- Au1 Pd1 (C2/m), substitutional zinc on the gold site (Zn_Au), 1 in 18: DFT-HSE06 DOS near E_F (about ±0.4 eV) 0.404 states/eV per atom